DFT results

According to GGA-PBEsol, BaAlGaSe4 (No. 40) has a computed energy gap of 2.29 eV.
According to GGA-PBEsol, stannite Cu2HgGeS4 (No. 121) (ε_[110] = -0.75%, uniaxial) (remark: doubtful: the gap is so narrow that the bands may be crossed or inverted) has a computed energy gap of 0.03 eV. As measured, unstrained Cu2HgGeS4 (high-temperature orthorhombic, Pmn21) has a band gap of 1.6 eV.